DFT results

Formula & Space group & Case & Functional & Remark & Result & experiment \\
\hline
α-cristobalite SiO2(101) with 4.9 single silanols per nm² & - & Cl atom (in Cl2HOSi; bonded to Si; one of 2 alike) of the adsorbed product of the step O-SiCl3* + H2O → O-SiCl2(OH)* + HCl (earlier: SiCl4 binds at O-H and loses Cl as HCl), coverage 0.61 per nm² & r²SCAN ΔSCF on r²SCAN+rVV10 geometries & its lab check passed, but had no case like this; the product may have lower forms & core-level Cl 2p3/2 binding energy (from the vacuum level of the adsorbate-free surface, calibrated to one measured line) 205.90 eV & - \\
gas-phase dissociative ionization e⁻ + MoOCl(NMe2) → MoOCl⁺ + NMe2 + 2 e⁻ & - & - & ωB97M-V//ωB97X-D3(BJ) & not checked against measurements; a ground state's spin is unsure & thermochemical threshold energy at 0 K 11.57 eV & - \\
diamond cubic Si & Fd-3m & interstitial Ta, in its lowest form at each charge & HSE06 & the spin is unsure & transition level above valence band (+2/+1) 0.27 eV; pressure coefficient of the transition level's height above the valence band (+2/+1) -16 meV/GPa; pressure coefficient of the transition level's depth below the conduction band (+2/+1) -2 meV/GPa & Si (Fd-3m): defect level above the valence band 0.19 eV (for Ta, double donor, probably interstitial) \\
N/Ti-terminated TiN(100) with adsorbed HI & - & - & rev-vdW-DF2 & - & zero-point energy change on adsorption 0.03 eV; net Bader charge on the adsorbate -0.04 e; work function change on adsorption (one adsorbate per 1.07 nm²) -0.11 eV; highest harmonic wavenumber of the adsorbate 2029 cm-1 & - \\